Simulation summary

Ru2Al3 in I4/mmm, Ar trapped at a vacancy of Al, the lowest of the inequivalent Al sites, Ar next to 5 Ru and 9 Al by r2SCAN -> smallest ħω of the three localized Ar modes in a rigid host lattice 20 meV, ħω_2 of Ar in the frozen host (ω1 ≤ ω2 ≤ ω3) 24 meV, highest vibrational mode energy ħω of Ar (host atoms fixed) 24 meV
amorphous In-Ga oxide (In:Ga = 3:1), In atom (bonded to 6 O; 3.98 Å from the defect) at interstitial H (charge -1; as H on metal; nearest metals In at 1.8 Å, In at 2.1 Å, In at 2.8 Å, In at 2.9 Å and In at 3.5 Å) by HSE06 on r²SCAN geometries (remark: such values missed their lab check, which had only other elements; a learned potential made the glass; usually not the lowest form at this charge) -> nuclear quadrupole interaction constant C_Q(¹¹⁵In) 192 MHz